Calculated properties

1. rhombohedral Cu2Ni3Ge2 (R-3m, no. 166), neutral H interstitial defect, 28-atom host supercell: GGA-PBEsol DOS within ~0.4 eV of E_F 0.421 states/eV per atom
2. rhombohedral Sr3ZnN (R-3m, no. 166), Ni dopant on a Zn site, 1 of 7 replaced: SG4 DOS within ~0.4 eV of E_F 0.755 states/eV per atom
3. hexagonal V2W (P63/mmc, no. 194), neutral vanadium vacancy (site 1 of 2), 36-atom host supercell: HSE DOS within ~0.4 eV of E_F 0.435 states/eV per atom
4. hexagonal Ca3ZnAl3Ge2 (P-62m, no. 189): HSE DOS within ~0.4 eV of E_F 0.262 states/eV per atom
5. Sn4Cd2Te3S3 (Amm2): r2SCAN+SOC DOS within ~0.4 eV of E_F 0.136 states/eV per atom
6. cubic perovskite SrFeO3 (Pm-3m): WC DOS within ~0.4 eV of E_F 0.239 states/eV per atom, DOS spin polarization near E_F -29.39 %, largest local magnetic moment (spin contribution) 2.903 μB [measured: ordered moment = 2.7 μB (perovskite, for Fe, 77 K, helical spin structure)]
7. tetragonal YbSb2O4Cl (P4/mmm, no. 123): GGA-PBEsol DOS within ~0.4 eV of E_F 0.364 states/eV per atom
8. Ca2CuO3 (Immm): GGA-PBEsol DOS within ~0.4 eV of E_F 0.128 states/eV per atom
9. brownmillerite Sr2MnGaO5, neutral Cu interstitial defect, 36-atom host supercell: r²SCAN DOS within ~0.4 eV of E_F 0.040 states/eV per atom, DOS spin polarization near E_F 99.99 %, total spin moment m_s of the cell 17 μB, largest local magnetic moment (spin contribution) 3.671 μB
10. rhombohedral Fe3Co2Ga3 (R3m, no. 160), neutral Co-on-Fe antisite (next to 6 Co, 1 Fe and 7 Ga), 48-atom host supercell: r²SCAN (remark: doubtful) DOS within ~0.4 eV of E_F 0.693 states/eV per atom, DOS spin polarization near E_F -1.92 %, total spin moment m_s of the cell 1.317 μB, largest local magnetic moment (spin contribution) 2.963 μB
11. monoclinic Ca6Pd5 (C2/m, no. 12): r²SCAN DOS within ~0.4 eV of E_F 0.361 states/eV per atom
12. monoclinic Y2PdGa (P21/m, no. 11), Au dopant on a Pd site, 1 of 8 replaced: r²SCAN DOS within ~0.4 eV of E_F 0.621 states/eV per atom
13. tetragonal ThCuAsO (P4/nmm, no. 129), Y dopant on a Th site, 1 of 8 replaced: r²SCAN DOS within ~0.4 eV of E_F 0.122 states/eV per atom
14. hexagonal IrSb (P63/mmc, no. 194), Pt dopant on an Ir site, 1 of 24 replaced: r²SCAN DOS within ~0.4 eV of E_F 0.452 states/eV per atom
15. Y3IrPtAgIn3 (P3), neutral In interstitial, 27-atom cell: HSE DOS within ~0.4 eV of E_F 0.408 states/eV per atom
16. LaYCo4 (Pmmm): GGA-PBEsol DOS within ~0.4 eV of E_F 1.015 states/eV per atom, DOS spin polarization near E_F -48.94 %, largest local magnetic moment (spin contribution) 0.833 μB